Simulation summary

crystal & symmetry & system & theory & result \\
\hline
Fe2Pt3Pd3 & No. 99 & - & PBEsol & enthalpy of formation -0.13 eV per atom \\
Ba2AlVSe6 & P4/mmm & - & PBE & enthalpy of formation -1.07 eV per atom \\
BaSrTi2O6 (BST50) & No. 6 & under 3 GPa pressure & PBEsol & a-axis lattice constant 3.927 Å; b lattice parameter 3.911 Å; length of lattice vector c 7.838 Å; crystal density 5.748 g/cm³; mean nearest-neighbour (NN) spacing 2.068 Å; shortest Sr–neighbor distance in the first coordination shell 2.663 Å \\
CdInAlO4 & No. 160 & -2% [11-20] uniaxial strain & PBEsol & cell volume per atom 12.2 Å^3/atom \\